DFT results

crystal; symmetry; case; functional; remark; ²⁹Si isotropic hyperfine coupling constant [MHz]; ²⁹Si anisotropic hyperfine parameter b (with A∥ = a + 2b) [MHz]
3C-silicon carbide; -; Cu dopant on a Si site, 3C polytype, charge 0, spin 3/2, about Td symmetry, nucleus: Si with 4 C at 1.86 to 1.89 Å, 3.09 Å from the atom with the most spin, mean of 12 alike; PBEsol on HSE06 geometries; the isotropic part lacks core polarization; 2.34; -0.51
c-silicon; -; Al–Se complex (Al_Si–Se_Si), charge 0, spin 1/2, about C3v symmetry, nucleus: Si with 4 Si at 2.35 to 2.36 Å, 5.83 Å from the atom with the most spin, mean of 3 alike; r²SCAN on HSE06 geometries; "probably depends on the cell's size; the isotropic part lacks core polarization"; -16.1; -0.30
β-silicon nitride; #176; Rh interstitial, charge +2, spin 1/2, about Ci symmetry, nucleus: Si with 4 N at 1.72 to 1.76 Å, 3.5 Å from the atom with the most spin, mean of 2 alike; r²SCAN on HSE06 geometries; the isotropic part lacks core polarization; 3.89; -0.36